Simulation summary

When the Zr-Cu pair (Zr(Hf)–Cu(i)) in baddeleyite-type hafnia (charge -1, atom: Zr with 7 O at 2.12 to 2.30 Å and 1 Cu at 2.58 Å, part of the defect) is calculated with r2SCAN, the Bader charge of Zr (ground state) is 2.43 e.